DFT results

crystal & symmetry & functional & result & experiment \\
\hline
Al$_2$SiSe & #122 & G0W0 from r2SCAN (with r2SCAN's spin-orbit coupling added) & calculated smallest direct gap from G0W0 with spin-orbit coupling 2.20 eV; calculated direct QP gap minus fundamental QP gap (G_0W_0, SOC included) 0.16 eV & - \\
Ca$_8$Fe$_5$Al$_3$O$_{20}$ & #1 & r2SCAN+U & net spin moment 0.00 μ_B/atom & - \\
GaAl$_7$Si$_{16}$O$_{40}$(O$_2$)$_4$ & #1 & r2SCAN+rVV10 & modulus of rigidity (G) 40 GPa; Young's modulus 97 GPa & - \\
Bi4Ge3O12 & I-43d & HSE06 & calculated energy band gap 4.99 eV & band gap 4.1 eV (eulytite, 298 K, approximate value) \\